## OH-terminated α-Al2O3(0001) with a bridging-OH coverage of 15.3 per nm², reaction O-H* + GaMe3 → O-GaMe2* + CH4 (first ligand exchange), 1.37 nm² cell
HSE06-D3(BJ)//r2SCAN+rVV10 results
remark: r2SCAN+rVV10 missed its lab check on barriers
activation barrier relative to the adsorbed state: 1.18 eV
ΔE_TS with reactants at infinite separation as reference: -0.06 eV
E_b,rev referenced to the adsorbed products: 1.33 eV
overall barrier height, largest energy difference between any state and a later, higher one, counting desorption: 1.18 eV

## otherwise clean Si0.5Ge0.5(001)-2×1, strained to the lattice of Si (−2.0%), reaction PH* → P* + H* (decomposition of an adsorbed fragment; the group's H moves to a surface Ge atom that is bonded to its site) bridging neighbouring atoms of two dimers in one row (Si and Si), 2.36 nm² cell
HSE06-D3(BJ)//r2SCAN+rVV10 results
remark: r2SCAN+rVV10 missed its lab check on barriers; one random arrangement of the alloy; the reference surface relaxed to a lower form
activation energy: 1.36 eV
reverse barrier: 0.88 eV

## amorphous HfO2 with 6.7 OH/nm², reaction MoO2Br2 → MoO2Br* + Br*, 1.19 nm² cell
ωB97M-V//r2SCAN+rVV10 results
remark: r2SCAN+rVV10 missed its lab check on barriers; a lower path may exist; one patch of a glass that a learned potential made; other bonds change too; the saddle may be that of another motion
activation energy from the adsorbed state: 0.66 eV
ΔE‡ relative to the separated reactants: -1.38 eV

## pristine Ru(0001), reaction aniline → NHPh* + H* (by N-H scission), 1.01 nm² cell
r2SCAN+rVV10 results
remark: this method missed its lab check on barriers
activation energy from the adsorbed state: 0.95 eV
ΔE‡ relative to the separated reactants: -2.53 eV